Crystal	Case	Method	Remark	Result
the reaction Rh(CH2CHCH2)* + H* → Rh* + CH3CHCH2* on Rh(100)	-	harmonic transition-state theory on r2SCAN+rVV10//rev-vdW-DF2	the same calculation in rev-vdW-DF2 missed its lab check on barriers; the saddle is only one stage's, and another may be higher; DFT didn't follow the whole path	log10 k_fwd (s⁻¹ per site, unit coverages) at 200 °C 4.6; log10 k_fwd (s⁻¹ per site, unit coverages) at 300 °C 6.1; log10 k_fwd (s⁻¹ per site, unit coverages) at 400 °C 7.2; log10 of the reverse reaction rate per site in s⁻¹ at unit coverages and 300 °C 10.5
reaction Mo((CH3)3CN)2Cl2* + Al* → Mo((CH3)3CN)2Cl* + AlCl* on Mo(110) precovered with 14.3 Al per nm²	1.75 nm² cell	harmonic transition-state theory on r2SCAN+rVV10//rev-vdW-DF2	the same calculation in rev-vdW-DF2 missed its lab check on clean surfaces' barriers; an adsorbed state may be short-lived; it may split as it lands; may be too fast, as any rise to the separated fragments isn't counted	log10 k_fwd (s⁻¹ per site, unit coverages) at 200 °C 6.9; log10 k_fwd (s⁻¹ per site, unit coverages) at 300 °C 8.0; log10 k_fwd (s⁻¹ per site, unit coverages) at 400 °C 8.8